Computed values

| Crystal | Case | Method | Remark | ΔΔE_TS (covered − clean, each vs. gas phase) [eV] |
|---|---|---|---|---|
| TaCl5* → TaCl4* + Cl* step on TaSi2(10-12) with Si termination and 7.9 Cl per nm² preadsorbed | 1.53 nm² of surface per periodic cell | optB88-vdW//rev-vdW-DF2 | the same calculation in rev-vdW-DF2 missed its lab check on clean surfaces' barriers; the layer has a lower arrangement that the search missed; the saddle has no imaginary mode on a rigid slab; the surface itself rearranges; counts from the reactant's rearranged layer; the top may be too high, as its layer is in a higher form than the reactant's; may include a further rebuilding of the surface; it binds differently on the clean surface | 2.63 |